Calculated properties

At the r²SCAN level, B2 NiAl (Pm-3m) (+1.6% biaxial strain in the (111) plane) shows a lowest optical phonon at the zone centre (negative if imaginary) of 285.7 cm⁻¹.
According to r2SCAN+rVV10, Ca2MoFeSi2 (P-4m2) has a density of states within about 0.2 eV of the Fermi level of 0.473 states/eV per atom, a spin polarisation near the Fermi level of 40.33 % and a largest spin moment on one atom of 2.582 μB.